{"formula": "SrCaSe2S2", "sg": "Pnc2", "xc": "WC", "remark": "doubtful: it includes the strain energy of another functional's geometry", "energy of mixing ΔE_mix (reference states: SrCaSe4 and SrCaS4, both in space group P4/nbm) [meV per atom]": 14.62}